{"formula": "ordered Sn₀.₅Ge₀.₅Se₂", "sg": "P3̄m1, trigonal", "case": "neutral germanium on the tin site, 36-atom cell", "xc": "PBE+D3(BJ)", "density of states within about 0.4 eV of the Fermi level [states/eV per atom]": 0.288}